DFT results

With r2SCAN on r2SCAN+rVV10 geometries, we obtain for a Mo atom (in F5Mo; bonded to 5 F, and to O of the surface) of reacted MoF6 (split into F5Mo (on O and Sn) and F (on Sn)) on clean rutile SnO2(110) surface (at a coverage of 0.78/nm²) (remark: other products may be lower) a Bader charge of Mo (ground state) of 3.10 e.
With r2SCAN, we obtain for an additional molybdenum atom in the amorphous Sc2O3 matrix (net charge 0, mean of the cells) (remark: a learned potential made the glass) a Bader charge of Mo (at the start of migration) of 0.72 e, a net spin moment (at the start of migration) of 1 μB, a distance from Mo to its nearest atom (at the start of migration) of 2.09 Å and a strain energy of the glass (at the start of migration) of 3.23 eV.